trigonal ordered Mg2Sn0.5Si0.5O4 (P3m1, no. 156), uniaxial strain ε = +1% along [1-100]
functional: HSE06+BSE
binding energy of the lowest Q = 0 exciton: 0.768 eV
refractive index at 589 nm including excitonic effects: 1.855